First-principles data

Formula	Space group	System	Method	Remark	Formation energy E_f [eV]
Cs4Cl3Br	Pm-3m	neutral Cl vacancy, 32-atom cell, from the pure elements	DFT (PBEsol)	-	4.33
HgGa2Se2Te2	#5	neutral Se monovacancy, 35-site supercell, all Δμ = 0 relative to the elemental phases	N12	doubtful: it includes the strain energy of another functional's geometry	2.12
ordered SrGa0.5Al3.5	#115	neutral antisite Al on the Ga sublattice, 40-site supercell, all Δμ = 0 relative to the elemental phases	DFT (PBEsol)	-	0.23
YMnGeO5	#2	neutral Mn monovacancy (site 1 of 2), 32-site supercell, all Δμ = 0 relative to the elemental phases	hybrid DFT (HSE06)	doubtful: it includes the strain energy of another functional's geometry	8.43
KTaO3	#65	neutral O monovacancy (site 2 of 3), 40-site supercell, all Δμ = 0 relative to the elemental phases	MACE-MPA-0 (machine-learned potential)	-	5.44
RuNiGaAl	#47	neutral Ga monovacancy, 32-site supercell, all Δμ = 0 relative to the elemental phases	DFT (PBEsol)	-	2.31
BeZnTe2	#115	neutral Zn monovacancy, 32-site supercell, all Δμ = 0 relative to the elemental phases	PBEsol+D3(BJ)	doubtful: it includes the strain energy of another functional's geometry	2.41
Ni2Se3	R-3c	neutral Se vacancy, 30-atom cell, Ni-rich	DFT (r2SCAN)	-	0.75
NaLiSn2Br6	R3	neutral Na-on-Sn antisite (site 1 of 2), 30-atom cell, from the pure elements	hybrid DFT (HSE06)	doubtful: it includes the strain energy of another functional's geometry	-1.10
ordered Ga0.75Al0.25P0.5As0.5	#38	neutral P monovacancy (next to 4 Ga), 32-site supercell, all Δμ = 0 relative to the elemental phases	DFT (PBEsol)	-	3.34
YPd4Zn8	#12	neutral Pd monovacancy (site 2 of 2), 26-site supercell, all Δμ = 0 relative to the elemental phases	hybrid DFT (HSE06)	doubtful: it includes the strain energy of another functional's geometry	2.17
ordered Hf0.5Zr0.5Se1.25Te0.75	#156	neutral antisite Hf on the Zr sublattice (site 1 of 2), 36-site supercell, all Δμ = 0 relative to the elemental phases	SevenNet-l3i5 (machine-learned potential)	doubtful: it includes the strain energy of another functional's geometry	0.05
La5Pd2Au	I4/mcm	neutral La vacancy (14-fold site), 32-atom cell, from the pure elements	MACE-MPA-0 (machine-learned potential)	-	0.51
YRh2Sn	#123	neutral Sn monovacancy, 32-site supercell, all Δμ = 0 relative to the elemental phases	SG4	doubtful: it includes the strain energy of another functional's geometry	2.23
HfMoCr4	F-43m	neutral Mo vacancy, 24-atom cell, from the pure elements	SevenNet-0 (machine-learned potential)	-	3.23
La2Y3ScTe6	#2	neutral antisite Sc on the Y sublattice (site 2 of 2), 36-site supercell, all Δμ = 0 relative to the elemental phases	DFT-LDA	doubtful: it includes the strain energy of another functional's geometry	0.65